DFT-r2SCAN predicts that cubic Ir1 Mg1 Ru1 Sn1 in F-43m has a volume of 15.5 Å³ per atom.

WC gives tetragonal As4 Be2 Ge1 Sn1 in I-4 (+1% biaxial strain in the (001) plane) a volume of 21.1 Å³ per atom.

GFN1-xTB (tight binding) predicts that 3R-tungsten disulfide (-1.2% biaxial strain in the (0001) plane) (remark: doubtful: it relaxed to a cell whose proportions differ from the given one's by over 8%) has a theoretical smallest direct gap of 2.269 eV. In the lab, unstrained WS2 (3R, R3m) shows a smallest direct gap of 2.06 eV (77 K, A exciton transition energy, exciton binding not added).

PBE0 predicts that monoclinic As2 In6 P1 Sb3 in C2 has a theoretical band gap of 0.90 eV.

SCAN0 predicts that tetragonal magnesium germanium phosphide (MgGeP2) in I-42d has a theoretical band gap of 2.90 eV. In experiments on MgGeP2 (sphalerite, F-43m), the band gap is 2.0 eV.

DFT-r2SCAN predicts that Mn2Fe4AlSn5 in Immm has a density of 7.322 g/cm³, a mean distance to the nearest neighbour of 2.630 Å, a lattice constant a of 5.239 Å, a lattice constant b of 9.005 Å, a lattice constant c of 9.171 Å and a mean distance from Sn to its 6 nearest neighbours of 2.706 Å.

rVV10 predicts that tetragonal Al1 Ba1 Ga1 Se4 in P4/nbm (-1.5% biaxial strain in the (001) plane) has a volume of 28.9 Å³ per atom.

rVV10 gives rhombohedral Cl6 Cu2 Si1 in R3 (remark: without LO-TO splitting) a top optical phonon of 352 cm⁻¹.

PET-MAD-S 1.6 (machine-learned potential) gives orthorhombic As1 Ca1 H1 in Pnma a volume of 19.0 Å³ per atom.

DFT-r2SCAN predicts that orthorhombic Bi1 Cu1 Hf1 S4 in Imma has an energy of formation of -0.98 eV per atom.

r2SCAN+D3(BJ) predicts that monoclinic Cd2 Mg2 S1 Te3 in Cm (remark: doubtful: it includes the strain energy of another functional's geometry) has an energy of formation of -0.89 eV per atom.

AM05 gives tetragonal Pt1 Ru1 in P4/mmm a volume of 14.1 Å³ per atom.